Computed values

r2SCAN+rVV10 gives the etch step *AsH + HF(g) → F (on 1 Ga) + *AsH-H (HF splitting its H-F bond) on GaAs(110), with one OH on each top Ga and one H on each top As (1.35 nm² cell) (remark: the surface is metastable, as it has a lower form) a As-H distance at the transition state (a bond that the reaction forms) of 2.04 Å, a F-H distance at the transition state (a bond that the reaction breaks) of 0.98 Å and a lower bound on the transition state's imaginary frequency of 85 cm-1.